Calculated properties

Formula & Symmetry & Case & Functional & Remark & Result & expt. \\
\hline
CaHg2As2 & I4/mmm & - & LDA & doubtful: it relaxed to a cell whose proportions differ from the given one's by over 8% & near-Fermi-level density of states (DOS, window half-width ≈ 0.2 eV) 0.402 states/eV per atom & - \\
Na₂CoNiO₄ & P3̄m1 & - & PBEsol & - & near-Fermi-level density of states (DOS, window half-width ≈ 0.2 eV) 0.405 states/eV per atom; spin polarization ratio near the Fermi energy 73.77 %; largest on-site spin moment 0.772 Bohr magnetons & - \\
Zr₅C₃Si₂ & R3̄m & - & PBE & doubtful: the average over energy may be far from the value at the Fermi level itself, and can even change the other way & near-Fermi-level density of states (DOS, window half-width ≈ 0.2 eV) 0.285 states/eV per atom & - \\
half-Heusler LuPtBi & F4̄3m & - & r²SCAN & - & near-Fermi-level density of states (DOS, window half-width ≈ 0.2 eV) 0.062 states/eV per atom & - \\
CrB-type CaSi & Cmcm & -3% uniaxial strain along [010], other dimensions held & PBE & - & near-Fermi-level density of states (DOS, window half-width ≈ 0.2 eV) 0.418 states/eV per atom; average Fermi velocity 3.507 10⁵ m/s; E(ε) − E(0) 7.086 meV per atom; uniaxial normal stress (compression negative) -3.229 GPa & - \\
AlGaCdS₄ & - & isolated sheet, keeping the AlGaMgS₄ lattice & optB88-vdW & - & near-Fermi-level density of states (DOS, window half-width ≈ 0.2 eV) 0.275 states/eV per atom & - \\
Sb2GaP2As & P3m1 & - & r²SCAN & doubtful: it relaxed to a cell whose proportions differ from the given one's by over 8% & near-Fermi-level density of states (DOS, window half-width ≈ 0.2 eV) 0.148 states/eV per atom & - \\
TiTaAlC & P6̄m2 & - & PBEsol & - & near-Fermi-level density of states (DOS, window half-width ≈ 0.2 eV) 0.343 states/eV per atom & - \\
SbNbSe₂Te₂ & P6̄m2 & - & LAK & - & near-Fermi-level density of states (DOS, window half-width ≈ 0.2 eV) 0.654 states/eV per atom & - \\
Nb₂CN & Pmm2 & (100) plane strained biaxially by -2% & r²SCAN & - & near-Fermi-level density of states (DOS, window half-width ≈ 0.2 eV) 0.493 states/eV per atom; average Fermi velocity 3.955 10⁵ m/s; E(ε) − E(0) 20.19 meV per atom; mean in-plane stress (negative in compression) -15.05 GPa & - \\
ZrTi₂TaVN₅ & Imm2 & ε_[001] = -4.5%, uniaxial & PBE & - & near-Fermi-level density of states (DOS, window half-width ≈ 0.2 eV) 0.521 states/eV per atom; spin polarization ratio near the Fermi energy 19.33 %; largest on-site spin moment 1.081 Bohr magnetons; E(ε) − E(0) 25.82 meV per atom; uniaxial normal stress (compression negative) -17.19 GPa & - \\
iron (Fe) & Im3̄m & - & PBE & - & near-Fermi-level density of states (DOS, window half-width ≈ 0.2 eV) 0.949 states/eV per atom; average Fermi velocity 4.727 10⁵ m/s; spin polarization ratio near the Fermi energy 33.22 %; largest on-site spin moment 1.996 Bohr magnetons & ordered moment 2.2 μB (for Fe, polarized neutron diffraction) \\
PdNi₂ & C2/c & (010) plane strained biaxially by +1.6% & PBE & - & near-Fermi-level density of states (DOS, window half-width ≈ 0.2 eV) 1.610 states/eV per atom; spin polarization ratio near the Fermi energy -79.95 %; largest on-site spin moment 0.763 Bohr magnetons & - \\
Pb₂ZrNbO₆ & P4/mmm & strained +2.4% in shear between [110] and [001] & PBEsol & doubtful: the cells may differ in a second way, such as a distortion that only some of them made, so their differences needn't come from the stated change & near-Fermi-level density of states (DOS, window half-width ≈ 0.2 eV) 0.327 states/eV per atom; E(ε) − E(0) -1.184 meV per atom; shear component of the stress tensor 0.430 GPa & - \\
SnSi3C2Ge2 & Pm & at 20 GPa & PBEsol & - & near-Fermi-level density of states (DOS, window half-width ≈ 0.2 eV) 0.202 states/eV per atom & - \\
BaSrRu2O6 & Imm2 & +1.6% biaxial strain in the (001) plane & PBE & - & near-Fermi-level density of states (DOS, window half-width ≈ 0.2 eV) 0.386 states/eV per atom; spin polarization ratio near the Fermi energy -44.59 %; largest on-site spin moment 1.339 Bohr magnetons; E(ε) − E(0) 5.136 meV per atom; mean in-plane stress (negative in compression) 4.152 GPa & - \\
MgY₄ScOs₂ & R3̄m & pressurized to 3 GPa & PBE & - & near-Fermi-level density of states (DOS, window half-width ≈ 0.2 eV) 0.810 states/eV per atom & - \\
Pd₆SiGe₂ & P3 & (0001) plane strained biaxially by +2.4% & PBE & - & near-Fermi-level density of states (DOS, window half-width ≈ 0.2 eV) 0.225 states/eV per atom; mean in-plane stress (negative in compression) 1.615 GPa & - \\
Li₂PtSb & F4̄3m & - & r²SCAN & - & near-Fermi-level density of states (DOS, window half-width ≈ 0.2 eV) 0.292 states/eV per atom; average Fermi velocity 8.510 10⁵ m/s & - \\
Ru2Co2Ni & R3m & on the lattice of Fe2Co2Ni & LDA & - & near-Fermi-level density of states (DOS, window half-width ≈ 0.2 eV) 1.260 states/eV per atom; spin polarization ratio near the Fermi energy -18.71 %; largest on-site spin moment 1.429 Bohr magnetons & - \\
Pb₂BiNbO₆ & P4/mmm & pressurized to 6 GPa & LDA & - & near-Fermi-level density of states (DOS, window half-width ≈ 0.2 eV) 0.235 states/eV per atom & - \\
CuCd₄As₃ & P6̄m2 & pressurized to 1 GPa & revPBE+D3 & - & near-Fermi-level density of states (DOS, window half-width ≈ 0.2 eV) 0.312 states/eV per atom & - \\
monoclinic CoGe & C2/m & +1.5% shear strain between [010] and [100] & PBE & - & near-Fermi-level density of states (DOS, window half-width ≈ 0.2 eV) 0.576 states/eV per atom; E(ε) − E(0) 0.919 meV per atom; shear component of the stress tensor 1.464 GPa & - \\
WMo & Cmmm & (001) plane strained biaxially by -2.4% & LAK & - & near-Fermi-level density of states (DOS, window half-width ≈ 0.2 eV) 0.464 states/eV per atom; E(ε) − E(0) 29.30 meV per atom; mean in-plane stress (negative in compression) -12.59 GPa & - \\